First-principles data

crystal  space group  functional  result  experimental value
orthorhombic InSn₂S₃  #71  DFT-r2SCAN  minimum In–S interatomic distance 2.86 Å; minimum Sn–S interatomic distance 2.87 Å  -
Mn2CoAl3  P4/mmm  DFT-r2SCAN  volume-specific absorption cross-section σ_abs/V of a small sphere in H₂O (400–700 nm) 17 μm²/μm³; volume-specific absorption cross-section σ_abs/V of a small sphere in H₂O (700–1350 nm) 5.8 μm²/μm³  -
tetragonal ordered In₀.₅Ga₀.₅Sb  #122  DFT-HSE06  computed band gap 0.57 eV  In0.5Ga0.5Sb (alloy, F-43m): band gap 0.34 eV
hexagonal CaLaGe  #189  DFT-r2SCAN  minimum Ca–Ge interatomic distance 3.06 Å; minimum La–Ge interatomic distance 3.23 Å  -
BaCu2(PO4)2·H2O  P212121  DFT-HSE06  maximum absolute local magnetic moment on Cu (atomic-sphere integration) 0.77 μB  -
Sr3Rh7Cu2  R-3m  DFT-r2SCAN  Sr-4d N(E_F) per eV per Sr atom 0.17; Rh-4d N(E_F) per eV per Rh atom 1.02; Cu-3d N(E_F) per eV per Cu atom 0.25  -
orthorhombic Ir₅Ga₆  #71  DFT-r2SCAN  volume-specific absorption cross-section σ_abs/V of a small sphere in H₂O (400–700 nm) 16 μm²/μm³; volume-specific absorption cross-section σ_abs/V of a small sphere in H₂O (700–1350 nm) 5.9 μm²/μm³  -
US2Cl2  C2/m  r2SCAN+rVV10  S–S nearest-neighbor distance 2.06 Å; minimum U–Cl interatomic distance 2.71 Å  -
Pd4Au3  C2/m  DFT-r2SCAN  volume-specific absorption cross-section σ_abs/V of a small sphere in H₂O (400–700 nm) 19 μm²/μm³; volume-specific absorption cross-section σ_abs/V of a small sphere in H₂O (700–1350 nm) 4.6 μm²/μm³  -
monoclinic C₁₃H₁₆O  #9  r2SCAN+rVV10  B_0 13 GPa  -
rhombohedral KRhTe₂  #166  r2SCAN+rVV10  m_h (∥ ab) 1.2 m₀; c-axis hole mass m_h,c 2.6 m₀  -
tetragonal Rb₂TlMn₂F₇  #139  r2SCAN+U  computed lowest direct bandgap 3.83 eV; computed band gap with SOC 3.49 eV  -